{"formula": "hexagonal Na1 P1 Rb2", "sg": "P6₃/mmc", "xc": "DFT (r2SCAN)", "lowest q = 0 optical phonon frequency ν_opt (minus sign if imaginary) [cm⁻¹]": 55.86}
{"formula": "orthorhombic Ag5 Cu3", "sg": "Amm2", "xc": "EAM (force field)", "lowest q = 0 optical phonon frequency ν_opt (minus sign if imaginary) [cm⁻¹]": 72.19}
{"formula": "orthorhombic O5 Ru4", "sg": "Cmcm", "xc": "PET-OMat-S (machine-learned potential)", "lowest q = 0 optical phonon frequency ν_opt (minus sign if imaginary) [cm⁻¹]": -116.0}
{"formula": "tetragonal Co1 Fe2 Ni1 Pt2", "sg": "P4mm", "xc": "MACE-MPA-0 (machine-learned potential)", "lowest q = 0 optical phonon frequency ν_opt (minus sign if imaginary) [cm⁻¹]": 68.02}
{"formula": "cubic Cs2 I6 Nb1", "sg": "Fm-3m", "xc": "PET-OMAD-S (machine-learned potential)", "lowest q = 0 optical phonon frequency ν_opt (minus sign if imaginary) [cm⁻¹]": 24.88}
{"formula": "K2AgAuTe2", "sg": "P-6m2", "xc": "DFT (PBEsol)", "lowest q = 0 optical phonon frequency ν_opt (minus sign if imaginary) [cm⁻¹]": 32.25}
{"formula": "orthorhombic ordered In₀.₆Ga₀.₄P₀.₄As₀.₆", "sg": "Imm2", "xc": "PET-OMat-S (machine-learned potential)", "lowest q = 0 optical phonon frequency ν_opt (minus sign if imaginary) [cm⁻¹]": 46.78}
{"formula": "trigonal In6 S1 Se3 Te2", "sg": "P3m1", "xc": "SevenNet-0+D3(BJ) (machine-learned potential)", "lowest q = 0 optical phonon frequency ν_opt (minus sign if imaginary) [cm⁻¹]": -31.18}
{"formula": "triclinic C₂₀H₁₄F₄O₄", "sg": "P-1", "xc": "HSE06+D3(BJ)", "lowest q = 0 optical phonon frequency ν_opt (minus sign if imaginary) [cm⁻¹]": 29.85}
{"formula": "orthorhombic Fe1 Ni1 Pd1", "sg": "Cmcm", "xc": "PET-OMat-S (machine-learned potential)", "lowest q = 0 optical phonon frequency ν_opt (minus sign if imaginary) [cm⁻¹]": 144.9}
{"formula": "Si", "sg": "C2/m", "case": "+3.6% biaxial strain in the (010) plane", "xc": "DFT-LDA", "lowest q = 0 optical phonon frequency ν_opt (minus sign if imaginary) [cm⁻¹]": 96.10}
{"formula": "monoclinic Ba5 Mg1", "sg": "C2/m", "xc": "HISS", "lowest q = 0 optical phonon frequency ν_opt (minus sign if imaginary) [cm⁻¹]": 36.10}
{"formula": "Fe2PtAlC", "sg": "P4/mmm", "xc": "DFT (PBEsol)", "lowest q = 0 optical phonon frequency ν_opt (minus sign if imaginary) [cm⁻¹]": 31.32}
{"formula": "Hg5STe4", "sg": "Imm2", "xc": "PET-OMat-S+D3(BJ) (machine-learned potential)", "lowest q = 0 optical phonon frequency ν_opt (minus sign if imaginary) [cm⁻¹]": 12.48}
{"formula": "rhombohedral Cs2 Hg1 K2 Sb2", "sg": "R-3m", "xc": "DFT (PBEsol)", "lowest q = 0 optical phonon frequency ν_opt (minus sign if imaginary) [cm⁻¹]": 20.94}
{"formula": "trigonal I4 Sb4 Se3 Te1", "sg": "P3m1", "xc": "rVV10", "lowest q = 0 optical phonon frequency ν_opt (minus sign if imaginary) [cm⁻¹]": 49.47}